Simulation summary

AgPd8Se15 (R3) | r2SCAN+rVV10 | total magnetic moment per atom: 0.00 μ_B/atom
intermetallic Fe₅Ni₃ (Cmmm) | r2SCAN | total magnetic moment per atom: 2.02 μ_B/atom [experiment: Fe0.625Ni0.375 (alloy): saturation moment per atom 1.914 μB (2 K, mean moment, mainly fcc)]
Ba₂SrTeO₆ (R3̄) | r2SCAN | total magnetic moment per atom: 0.00 μ_B/atom
rock salt MgTe | r2SCAN | total magnetic moment per atom: 0.00 μ_B/atom